- Ba2SrHfTi2O9 (space group P3m1): SevenNet-l3i5 (machine-learned potential) (remark: doubtful: the cell and its end members may not have kept one structure) energy of mixing from Ba3HfTi2O9 and Sr3HfTi2O9 in the P-3m1 structure 2.684 meV/atom